Q: What does r2SCAN+rVV10 give for SF$_{4}$ adsorbed on Ru(0001) precovered with 1 ML H in fcc hollows (not dissociated, surface concentration 0.99E14 cm-2)?
A: The distortion energy of the surface on adsorption is 0.00 eV, the deformation energy of the adsorbate is 0.00 eV, the interaction energy of the strained adsorbate and surface in the distortion/interaction analysis is -0.33 eV, the E$_{ads}$,nl (nonlocal dispersion part of the adsorption energy) is -0.23 eV, the ΔZPE of adsorption is 0.01 eV and the maximum harmonic frequency of the adsorbate is 841 cm-1.